DFT results

An O atom (bonded to 1 In and 3 Zn at 1.91 to 2.13 Å) in amorphous InGaZnO4 (a-InGaZnO4) (quenched structure 1, no defects) was studied in LAK on r2SCAN geometries (remark: such values missed their lab check; a learned potential made the glass), where its quadrupole coupling C_Q of ¹⁷O equals -1.19 MHz.
monolayer MoS2 on a polar monolayer of CuInP2S6 (2×2 on 1×1 cells, the polar layer strained to fit, the polar layer's dipole towards MoS2, which lies on its side with the Cu) was studied in optB86b-vdW (remark: not checked against measurements), where its computed band gap equals 1.3 eV.
Within HISS, substitutional F at the O site in a-InGaZnO with In:Ga:Zn = 10:1:1 (O site, original bond lengths 2.03 Å (Zn) and 2.13, 2.16, 2.37 Å (In)) (remark: a learned potential made the glass; not checked against measurements; one site in one model) is found to have a transition level below conduction band (+1/-1) of -0.38 eV.
surface-bound CHC on the mixed Al/Ru-terminated (110) plane of RuAl (A = 1.01 nm²) was studied in r2SCAN+rVV10//rev-vdW-DF2 (remark: not checked against measurements; the slab's lower magnetic state isn't used), where its mean formation energy per adsorbate (6.9 per nm², against CH4(g) and H2(g)) equals 2.78 eV and its mean formation energy per adsorbate (7.9 per nm², against CH4(g) and H2(g)) equals 2.93 eV.
YRh3Si2 in P6/mmm (r2SCAN structure) was studied in r2SCAN + spin-orbit coupling, where its ballistic conductance per area (across the (0001) plane) equals 0.711 ×10¹⁵ S/m², its ballistic conductance per area (across the (10-10) plane) equals 0.252 ×10¹⁵ S/m², its ballistic conductance per area (across the (11-20) plane) equals 0.256 ×10¹⁵ S/m² and its ballistic conductance per area (across the (10-11) plane) equals 0.593 ×10¹⁵ S/m².
the Al(111) surface carrying 7.3 adsorbed oxygen atoms per nm², with no termination before adsorption (cell area 0.83 nm²) was studied in r2SCAN+rVV10 (remark: from a provisional projection), where its mean ICOHP of the intact back bonds to Al before the modification (surface Al bonded to 1 O of the added atoms) equals -1.97 eV and its mean ICOHP of the intact back bonds to Al after the modification (surface Al bonded to 1 O of the added atoms) equals -1.82 eV.
P-3m1 Pt2Al3(01-12) with a flat, clean surface (primitive surface cell) was studied in LAK + Boltzmann transport (remark: the same calculation in r2SCAN missed its lab check on pure metals), where its diffuseness 1 - p of electron scattering (share of drift momentum lost, 0 if specular) equals 0.510, its added resistivity times thickness per surface of a thick film (averaged over current directions) equals 14.87 μΩ cm nm, its added resistivity times thickness per surface of a thick film (current along [2-1-10]) equals 2.72 μΩ cm nm, its added resistivity times thickness per surface of a thick film (current along [01-1-1]) equals 26.78 μΩ cm nm, its diffuseness 1 - p of electron scattering (share of drift momentum lost, 0 if specular) (before relaxation) equals 0.495 and its added resistivity times thickness per surface of a thick film (if it were fully diffuse) equals 29.14 μΩ cm nm.
a vacuum-separated Hf0.5Zr0.5O2 (110) slab containing 2 cation planes and constructed from the tetragonal structure (space group P42/nmc) (3.6 x 3.6 x 5.2 Å reference cell for hkl, interleaved Hf and Zr planes, top and bottom surfaces each with 2 H2O adsorbed per 26 Å² cell) was studied in LDA on r2SCAN+rVV10 geometries (remark: not checked against measurements; sensitive to the arrangement of H), where its magnitude of the difference between its faces' vacuum levels equals 0.01 eV.
The 16 non-hydroxyl O atoms (those within 4 Å of the defect) at an O vacancy holding two H (charge +2; as one H on metal and a hydroxyl; the missing O was bonded to 1 In, 2 Ga and 1 Zn; nearest metals Ga at 1.7 Å, Ga at 2.2 Å, In at 2.4 Å, Zn at 2.5 Å and Zn at 3.6 Å) in amorphous In-Ga-Zn oxide (In:Ga:Zn = 1:2:1) was studied in DFT (r2SCAN) (remark: not checked against measurements; a learned potential made the glass; without the cell's charged background, about 0.2 eV higher per unit of positive charge), where its mean initial-state O 1s binding-energy shift (relative to the same atoms without the defect) equals 0.07 eV.
Within DD-PBE0 on HSE06 geometries, a vacancy of O in HfO2 in Pca21 (charge -1, spin 1/2, on the O site with 4 Hf at a mean 2.18 Å, about C1 symmetry, nucleus: Hf with 6 O at 2.04 to 2.23 Å, 3.38 Å from the atom with the most spin) (remark: the electron may be partly the host's own) is found to have a net spin on the atom (in its Voronoi cell) of 0.124 electrons.
Within HSE06 ΔSCF on r2SCAN+rVV10 geometries, an O atom (in C9H17N2O3Zr; bonded to C and O; accepting an H bond from O) of the adsorbed product of the step O-Zr(C5H5)(NMe2)2* + O3 → O-Zr(C5H5)(NMe2)(NMeCH2-OOOH)* (earlier: ZrCp(NMe2)3 binds at O-H and loses NMe2 as HNMe2) on α-cristobalite SiO2(101) with 4.9 single silanols per nm² (coverage 0.61 per nm²) (remark: its lab check passed, but had no case like this; the product may have lower forms; less sure, as electrons probably drifted into a level that the hole pulls down) is found to have a core-level O 1s binding energy (from the vacuum level of the adsorbate-free surface, calibrated to one measured line) of 539.11 eV and a core-level O 1s binding-energy shift (relative to the substrate's own line) of 1.16 eV.
Within r2SCAN+rVV10 on rescaled rev-vdW-DF2 geometries, atomic hydrogen incorporated interstitially just below the Si-terminated (111) facet of NiSi2 (weakest-bound H at 9.8 atoms/nm² (5/cell), most stable site at 2.58–5.16 Å depth, others still adsorbed) (remark: the same calculation in rev-vdW-DF2 missed its lab check on pure metals) is found to have an energy relative to H on the surface of 1.77 eV.
Within LC-ωPBE-D3(BJ)/SMD//B3LYP-D4, the aqueous cleavage of the Ta-O bond of TaO(OH)2-OTaO(OH)2 (a cluster model of Ta2O5) by HO2⁻ (keeping its O-O bond) (3 further explicit waters, etchant at 1 mol/L, a path on which the metal first binds the new group) (remark: this method missed its lab check; includes the metal's uptake of water; the metal may hold too few waters; forms with a further bridge, which can be much lower, were left out) is found to have a Gibbs energy of the reactant complex relative to the separated reactants (25 °C) of -84.6 kJ/mol, a Gibbs energy of the first intermediate relative to the separated reactants (with the bond whole and a new group other than water on the metal, 25 °C) of -118.2 kJ/mol, a Gibbs energy of the second intermediate relative to the separated reactants (with the bond whole and a new group other than water on the metal, 25 °C) of -110.8 kJ/mol, a Gibbs energy of the third transition state relative to the separated reactants (Ta-O forms and 2 H transfers, 25 °C) of -106.2 kJ/mol, a Gibbs energy of the third intermediate relative to the separated reactants (with the bond whole and a new group other than water on the metal, 25 °C) of -139.3 kJ/mol and a Gibbs energy of the product complex relative to the separated reactants (25 °C) of -84.9 kJ/mol.
SiH3F(ads) → SiH3(ads) + F(ads) on the Ir(211) surface was studied in harmonic transition-state theory on rev-vdW-DF2 (remark: this method missed its lab check on barriers; the path may rise further; it probably has a faster way to split; only an estimate, as no saddle converged; a reactant or product has no intact minimum; further bonds break past the saddle), where its log10 of the forward rate constant in s⁻¹ (200 °C) equals 9.7, its log10 of the forward rate constant in s⁻¹ (300 °C) equals 10.0, its log10 of the forward rate constant in s⁻¹ (400 °C) equals 10.2 and its log10 of the reaction probability per collision from the gas (300 °C) equals -2.2.
Within r2SCAN on r2SCAN+rVV10 geometries, an O atom (in OH; bonded to H, and to Si of the surface; accepting an H bond from O) of reacted H2O2 (split into 2 × OH (on Si)) on bare Pnma-NiSi(010) (shortest cell edge along b) (at a coverage of 0.89/nm²) (remark: the thin slab distorts; the surface is metastable, as it has a lower form; other products may be lower) is found to have a Bader charge of O (ground state) of -1.44 e, a Bader charge of O (with the core hole, counting its charge) of -0.98 e and an adsorbate's gain of Bader electrons with the core hole (which overstates the charge transfer) of 0.32.
Within r2SCAN+rVV10, C2H2 on a Si(100)-(2×1) slab whose dimer atoms each carry one Cl (molecular adsorption, coverage 0.85 nm⁻²) (remark: at best metastable, as a reacted form is lower in r2SCAN+rVV10) is found to have a shortest nonbonded distance from adsorbate C to surface Cl of 3.57 Å, a largest change in C-C bond length on adsorption of 0.001 Å and a largest change in C-H bond length on adsorption of 0.001 Å.
aqueous [VOCl2(OH)(H2O)]⁻ (trigonal bipyramidal, doublet) was studied in B3LYP-D4/C-PCM with 12 explicit outer waters, where its mean bond length from V to Cl equals 2.401 Å, its mean bond length from V to oxo equals 1.592 Å, its mean bond length from V to hydroxide equals 1.902 Å, its mean bond length from V to water equals 2.043 Å, its number of hydrogen bonds donated to the outer waters equals 3 and its number of hydrogen bonds accepted from the outer waters equals 5.
Ru(CO)2⁻ formation from gaseous Ru(CO)2(NH3) by electron-induced dipolar dissociation with loss of NH3⁺ was studied in B2GP-PLYP-D3(BJ)//ωB97X-D3(BJ) (remark: not checked against measurements), where its thermochemical threshold energy at 0 K equals 10.22 eV.
Within DFT (r2SCAN), an extra Sn atom in amorphous Ta75Si25 (relaxed from the largest voids, mean over sites) (remark: not checked against measurements; a learned potential made the glass) is found to have a solution energy (against bulk Sn) of 2.09 eV.
The reaction Hf* + 4 F* + Sn(acac)2(g) → Hf vacancy + HfF3(acac)(g) + SnF(acac)(g) at a top Hf atom (originally bonded to 6 F) on non-crystalline HfF4 (cell area 1.39 nm²) was studied in rev-vdW-DF2//r2SCAN+rVV10 (remark: r2SCAN+rVV10 missed its lab check on which materials etch; one site of one small amorphous model), where its overall reaction energy per atom removed equals 1.79 eV.
Within B2GP-PLYP-D3(BJ)//ωB97X-D3(BJ), the gas-phase dissociation GaMe2(NHMe) → GaMe(NHMe) + CH3 (remark: not checked against measurements) is found to have a bond dissociation energy at 0 K of 3.22 eV.
The point defect Ru_Ge in Ge (charge-state-specific ground-state geometry) was studied in DD-r2SCAN, where its relaxation volume (charge 0) equals -4.1 Å³, its slope of the formation energy with tensile biaxial strain in the (001) plane (charge 0) equals 24 meV/% and its slope of the formation energy with tensile strain under uniaxial stress along [110] (charge 0) equals 12 meV/%.
an 8-layer stack of H-MoTe2 in AbA BcB CaC AbA BcB CaC AbA BcB stacking (sites labeled bottom to top, uppercase for anions and lowercase for cations) was studied in rev-vdW-DF2 (remark: not checked against measurements), where its spacing between the facing atomic planes of layers 1 and 2 (from the bottom) equals 3.442 Å, its spacing between the facing atomic planes of layers 2 and 3 (from the bottom) equals 3.448 Å, its spacing between the facing atomic planes of layers 3 and 4 (from the bottom) equals 3.450 Å, its spacing between the facing atomic planes of layers 4 and 5 (from the bottom) equals 3.451 Å, its spacing between the facing atomic planes of layers 5 and 6 (from the bottom) equals 3.450 Å and its spacing between the facing atomic planes of layers 6 and 7 (from the bottom) equals 3.448 Å.
The point defect Sb_P in Ga1 P1 (neutral charge state) was studied in r2SCAN + T-matrix and Boltzmann transport (remark: this method missed its lab check), where its threshold defect concentration (lowering the lattice thermal conductivity at 300 K by 10%) equals 2.1e+18 cm⁻³ and its threshold defect concentration (lowering the lattice thermal conductivity at 300 K by 50%) equals 4.7e+19 cm⁻³.
Within HSE06 on r2SCAN+rVV10 geometries, Sr_Al substitutional defect at the 180° DW on (10-10) in wz-AlN (IDB* zigzag wall, q = -1, 93 Å² of wall per defect) (remark: not checked against measurements; a deeper place may be missing; uncorrected for its images' field, which can attract the wall) is found to have a binding energy to the wall (positive if they attract) of 0.087 eV.
Within DFT (r2SCAN), an O atom (bonded to 3 In; 2.92 Å from the defect) at interstitial H (charge -1; as H on metal; nearest metals Ga at 1.6 Å, In at 2.5 Å, In at 2.7 Å, Ga at 3.2 Å and Ga at 3.3 Å) in amorphous In-Ga-Zn oxide (In:Ga:Zn = 3:2:1) (remark: such values missed their lab check; a learned potential made the glass; usually not the lowest form at this charge; includes a lasting rearrangement of the glass) is found to have a quadrupole coupling C_Q of ¹⁷O of 6.18 MHz and a field-gradient asymmetry η of 0.34.
A Ga atom (neighbours O at 1.82, 1.84, 1.89 and 2.02 Å; nearest metal Ga at 2.77 Å; 2.45 Å from the defect) at an O vacancy (charge +2; the missing O was bonded to 3 Ga; nearest metals Ga at 2.4 Å, Ga at 2.4 Å, Ga at 3.0 Å, Ga at 3.2 Å and Ga at 3.5 Å) in amorphous Ga2O3 (a-Ga2O3) was studied in HSE06 ΔSCF on r2SCAN geometries (remark: not checked against measurements; a learned potential made the glass; includes a lasting rearrangement of the glass; without the cell's charged background, about 0.2 eV higher per unit of positive charge), where its core-level Ga 2p binding-energy shift (relative to its element's mean in the defect-free film) equals 0.85 eV.
an isolated system of one neutral helium atom and one neutral scandium atom (lowest state identified, atoms colliding head-on, vs. initial relative kinetic energy) was studied in scalar-relativistic CCSD(T) (remark: not checked against measurements), where its distance of closest approach (at 1 eV) equals 1.768 Å, its distance of closest approach (at 3 eV) equals 1.424 Å, its distance of closest approach (at 10 eV) equals 1.122 Å, its distance of closest approach (at 30 eV) equals 0.839 Å, its distance of closest approach (at 100 eV) equals 0.553 Å and its distance of closest approach (at 300 eV) equals 0.367 Å.
the aqueous cleavage of the Si-H bond of Si(OSiH3)(SiH3)2-H (a cluster model of silicon's native oxide) by HF2⁻ (3 further explicit waters, etchant at 1 mol/L, associative path) was studied in r2SCAN-D4/SMD//B3LYP-D4 (remark: this method missed its lab check), where its Gibbs energy of the reactant complex relative to the separated reactants (25 °C) equals 32.3 kJ/mol, its Gibbs energy of the intermediate relative to the separated reactants (adduct, 25 °C) equals 31.0 kJ/mol, its Gibbs energy of the second transition state relative to the separated reactants (Si-F forms, Si-H breaks and H transfer, 25 °C) equals 52.7 kJ/mol and its Gibbs energy of the product complex relative to the separated reactants (25 °C) equals -71.2 kJ/mol.
Within binary-encounter-Bethe (BEB) theory on Hartree-Fock orbitals with an ωB97M-V threshold, gaseous AlCl(NEtMe) (name: chloro(ethylmethylamido)aluminium) (remark: not checked against measurements) is found to have a total electron-impact ionization cross section at 50 eV of 15.6 Å², a total electron-impact ionization cross section at 70 eV of 16.3 Å², a total electron-impact ionization cross section at 100 eV of 15.7 Å², a total electron-impact ionization cross section at 200 eV of 12.2 Å², a total electron-impact ionization cross section at 500 eV of 7.03 Å² and a total electron-impact ionization cross section at 1000 eV of 4.23 Å².
Within a collision-limit estimate on ωB97M(2)//PBE0-D3(BJ) with Lindemann falloff, the gas-phase reaction CHCF → CHC + F (remark: not checked against measurements) is found to have a log10 of an upper bound on the rate constant in s⁻¹ (300 °C, in 100 Pa of N2) of -36.0.
the dissociative attachment of a free electron to IrCl2Br2 (gas phase, products IrCl2Br⁻ and Br) was studied in CCSD(T)//ωB97X-D3(BJ) (remark: not checked against measurements; a ground state's spin is unsure), where its thermochemical threshold energy at 0 K equals -1.76 eV.